DFT results

Task: estimate the PBEsol result for the band of the C-H stretch of CH bonded to two C and Hf (5 modes per cell) at the reacting site after the step O-Hf(C5H5)(NMe2)(OH)* + H2O → O-Hf(C5H5)(OH)2* + HNMe2 (earlier: HfCp(NMe2)3 binds at O-H and loses NMe2 as HNMe2, then H2O replaces the grafted group's NMe2 with OH, releasing HNMe2) on α-cristobalite SiO2(101) slab bearing 4.9 single silanols (≡Si-OH) per square nanometer of surface (supercell cross-section 1.6 nm²) (remark: not checked against measurements; the product may have lower forms; rough, from few k-points).
Answer: total in-plane IR intensity per cell (both components added) 4.2 km/mol